DFT results

tetragonal VTiS4 (#109) by optB86b-vdW+SOC (remark: doubtful: it includes the strain energy of another functional's geometry) -> excess enthalpy over a mechanical mixture of P42/mnm TiS2 and P42/mnm VS2 15.66 meV/atom